formula, space group, system, measured, theory, remark, result
intermetallic Mg₄Sc₄ZnCu, "Cmmm, no. 65", -, -, HSE06, -, electronic density of states near the Fermi level (within about 0.4 eV) 0.607 states/eV per atom; Hill-averaged shear modulus G_H 35.34 GPa; E_VRH 87.51 GPa; maximum zone-centre vibrational frequency of the computational cell 264.6 cm-1; Voigt-Reuss-Hill Poisson ratio ν_VRH 0.238; polycrystalline P-wave velocity 5.690 km s⁻¹
CuAu-I-type PdMn, -, +1% biaxial strain in the (001) plane, "unstrained PdMn (CuAuI type, P4/mmm): ordered moment 4.4 μB (for Mn, 298 K, neutron diffraction)", LDA, -, electronic density of states near the Fermi level (within about 0.4 eV) 0.505 states/eV per atom; highest spin magnetic moment among all atomic sites 3.620 Bohr magnetons
CoCd3O4, Pmmm, -, -, PBEsol, "doubtful: the run may have ended in a false, metastable or unconverged electronic or spin state", electronic density of states near the Fermi level (within about 0.4 eV) 0.531 states/eV per atom; maximum zone-centre vibrational frequency of the computational cell 467.1 cm-1
calcium zinc fluoride (CaZnF₅), "C2/c, no. 15", on the lattice of SrZnF5, -, optB88-vdW, -, electronic density of states near the Fermi level (within about 0.4 eV) 1.325 states/eV per atom
intermetallic RuRh₂In₃, "P4/mmm, no. 123", -, -, r2SCAN, -, electronic density of states near the Fermi level (within about 0.4 eV) 0.404 states/eV per atom; maximum zone-centre vibrational frequency of the computational cell 220.8 cm-1
Ti3TaNb2Mo3Al3, Cmm2, -, -, GAM, -, electronic density of states near the Fermi level (within about 0.4 eV) 0.589 states/eV per atom; formation energy referenced to the P4mm phases of TiNbMoAl and TiTaMoAl 0.237 meV/atom
GaAl3N3As, Pm, -, -, r2SCAN, -, electronic density of states near the Fermi level (within about 0.4 eV) 0.043 states/eV per atom
TiCo3Al2, P4/mmm, -, -, r2SCAN, -, electronic density of states near the Fermi level (within about 0.4 eV) 0.401 states/eV per atom; spin polarisation in the vicinity of the Fermi level 57.38 %; highest spin magnetic moment among all atomic sites 0.781 Bohr magnetons